* Zr12Al5InN6 [P-62m]: DFT-HSE06 (remark: doubtful: it includes the strain energy of another functional's geometry) energy of mixing from Zr2InN and Zr2AlN in the P63/mmc structure 3.439 meV/atom